Computed values

With r2SCAN, we obtain for an O atom (bonded to 1 In and 2 Zn at 1.94 to 2.06 Å) in low-density non-crystalline InGaZnO4 (mass density 5.24 g/cm³) (pristine structure from quench run 4) (remark: such values missed their lab check; a learned potential made the glass) a C_Q(¹⁷O) of 5.27 MHz and an electric-field-gradient (EFG) asymmetry η of 0.62.